Calculated properties

Compound & Case & Functional & Remark & ¹¹⁵In C_Q [MHz] & EFG tensor asymmetry \\
\hline
InGaZnO$_{4}$ (amorphous) & In atom (bonded to 6 O at 2.02 to 2.38 Å), quenched structure 6, no defects & r2SCAN meta-GGA & such values missed their lab check, which had only other elements; a learned potential made the glass & -310 & 0.68 \\